Crystal; Symmetry; Case; expt.; Functional; Result
Li3Pd3Tl2; R3m, #160; -; -; r²SCAN; "mass per unit volume 9.49 g/cc; energy relative to the most stable decomposition products 8 meV atom⁻¹; cohesive energy 3.04 eV per atom; electronic DOS g(E_F) 0.34 per eV per atom"
Ruddlesden-Popper Ca3O7Ti2; -; Mn dopant on a Ti site (Mn_Ti); -; the study of a defect (r2SCAN, against HSE06's band edges); E_form (mid-gap Fermi level, growth conditions favoring the defect) -0.18 eV
θ-Al2O3; C2/m; element: Al; -; r2SCAN-L; "mean ²⁷Al NMR shielding constant 554 ppm; spread of aluminum-27 magnetic shielding constants over Al sites 71 ppm"
BiTaO4; Pnna; interstitial S; -; the study of a defect (r2SCAN, against HSE06's band edges); "E_form (mid-gap Fermi level, growth conditions favoring the defect) 2.64 eV; interstitial E_f at E_F = E_g/2 (elemental chemical potential) 2.47 eV"
Ge2Pd5; P4/mmm, #123; -; -; r²SCAN; "mass per unit volume 10.43 g/cc; energy relative to the most stable decomposition products 55 meV atom⁻¹; cohesive energy 4.46 eV per atom; electronic DOS g(E_F) 0.17 per eV per atom"
wurtzite-derived CdGeN2; -; -; -; r2SCAN+rVV10; formation energy per atom -0.2 eV per atom
Ge4Tm2V3; Pnma, #62; -; -; r²SCAN; formation energy per atom -0.7 eV per atom
InMn7N2; P4/mmm, #123; -; -; r²SCAN; E_surf for the lowest-energy termination of the most easily formed face 1.10 J/m2
MgIn2Te4; I-4; -; -; derived from HSE06, and from the study of doping limits (r2SCAN, against HSE06's band edges); width of the Fermi-level window between the doping limits 0.88 eV
HLiS; Pcca, #54; -; -; r2SCAN+rVV10; magnetic moment per atom 0.0 μB per atom
Mo3Co3N; Fd-3m; -; -; r2SCANh; "maximum atomic magnetic moment μ_max 2.14 Bohr magnetons; spontaneous magnetization 0.91 T; FM stabilisation energy against the most favourable competing order 95 meV per magnetic atom"
Ba2BiGa11O20; Cm; (10-1) surface; -; r²SCAN; surface energy 1.3 J/m2
B2LaPt6; P6/mmm, #191; -; -; r²SCAN; "shear elastic modulus 49 GPa; Young's modulus E 135 GPa"
Pb2SeBr2; P-3m1; -; -; r2SCAN+rVV10; magnetic moment per atom 0.0 μB per atom
Ge3Zr5; P6_3/mcm, #193; -; -; r2SCAN, with faces that a learned potential relaxed and DFT didn't; nanoparticle formation energy ΔE_f at a size of 5 nm, using slab models relaxed only with a machine-learned interatomic potential -0.550 eV per atom
D019 Al3Y; -; -; Al3Y (phase not stated): density 3.613 g/cm³ (X-ray density); r²SCAN; "mass per unit volume 3.59 g/cc; energy relative to the most stable decomposition products -27 meV atom⁻¹; cohesive energy 4.19 eV per atom; electronic DOS g(E_F) 0.34 per eV per atom"